DFT results

- hexagonal GaN₃Sr₃ (P6₃/m, #176), (0001) slab, film 8.1 angstroms in thickness: DFT (PBEsol) mean distance to the nearest neighbour 2.189 Å, distance between the film's outermost nuclei 5.556 Å, shortest distance between two atoms 1.915 Å
- rhombohedral ClLi₄P (R3̄m, #166), (112̄0) slab, film 6.3 angstroms in thickness: DFT (PBEsol) mean distance to the nearest neighbour 2.396 Å, distance between the film's outermost nuclei 4.346 Å, shortest distance between two atoms 2.346 Å
- α-Bi2Pd (C2/m), (001) surface, 5.6 Å film: DFT (PBE) mean distance to the nearest neighbour 2.810 Å, distance between the film's outermost nuclei 3.356 Å, shortest distance between two atoms 2.807 Å
- ZrTiO4 (P21), (001) surface, 5.1 Å film: DFT (r2SCAN) mean distance to the nearest neighbour 1.942 Å, distance between the film's outermost nuclei 4.397 Å, shortest distance between two atoms 1.901 Å
- Cd2SeTe (P3m1), (11-20) surface, 6.8 Å film: DFT (PBE) mean distance to the nearest neighbour 2.674 Å, distance between the film's outermost nuclei 5.057 Å, shortest distance between two atoms 2.600 Å
- NiSb2 (Pnnm), (100) surface, 5.2 Å film: DFT (PBE) mean distance to the nearest neighbour 2.454 Å, distance between the film's outermost nuclei 4.688 Å, shortest distance between two atoms 2.443 Å
- trigonal Te (P3₁21, #152), (0001) slab, film 8.0 angstroms in thickness: DFT (r2SCAN) mean distance to the nearest neighbour 2.658 Å, distance between the film's outermost nuclei 5.160 Å, shortest distance between two atoms 2.658 Å
- orthorhombic CoFe₂ (Cmme, #67), (110) slab, film 5.8 angstroms in thickness: DFT (PBE) mean distance to the nearest neighbour 2.393 Å, distance between the film's outermost nuclei 4.594 Å, shortest distance between two atoms 2.305 Å
- zinc-blende AlAs (F-43m), (110) surface, 16.2 Å film: DFT (PBE) mean distance to the nearest neighbour 2.470 Å, distance between the film's outermost nuclei 14.66 Å, shortest distance between two atoms 2.447 Å
- zinc-blende ClCu (F4̄3m, #216), (110) slab, film 13.1 angstroms in thickness: DFT (PBEsol) mean distance to the nearest neighbour 2.245 Å, distance between the film's outermost nuclei 11.74 Å, shortest distance between two atoms 2.215 Å
- HfSn, (11-20) film, about 8 Å thick, with Li for the outermost Hf: DFT (PBEsol) mean distance to the nearest neighbour 3.023 Å, height between the outermost atoms 6.346 Å, distance from a replaced site to the nearest atom of the rest of the film 3.002 Å
- TiS (P63/mmc), (10-10) surface, 11.1 Å film: DFT (PBEsol) mean distance to the nearest neighbour 2.396 Å, distance between the film's outermost nuclei 10.30 Å, shortest distance between two atoms 2.323 Å
- rhombohedral NiPd (R3̄m, #166), (112̄0) slab, film 7.9 angstroms in thickness: DFT (LDA) mean distance to the nearest neighbour 2.463 Å, distance between the film's outermost nuclei 6.649 Å, shortest distance between two atoms 2.378 Å
- ZrNi4As2 (P42/mnm), (001) surface, 3.7 Å film: DFT (PBEsol) mean distance to the nearest neighbour 2.373 Å, distance between the film's outermost nuclei 2.539 Å, shortest distance between two atoms 2.333 Å
- rhombohedral ordered In₀.₅Ga₀.₅P₀.₅As₀.₅ (R3m, #160), (112̄0) slab, film 12.4 angstroms in thickness: DFT (PBE) mean distance to the nearest neighbour 2.444 Å, distance between the film's outermost nuclei 10.94 Å, shortest distance between two atoms 2.343 Å
- LuNbSe6 (Pm), sheet, 1 layer: PBE+D3(BJ) mean distance to the nearest neighbour 2.584 Å, height between the outermost atoms 6.725 Å, lattice constant a 3.560 Å, lattice constant b 5.263 Å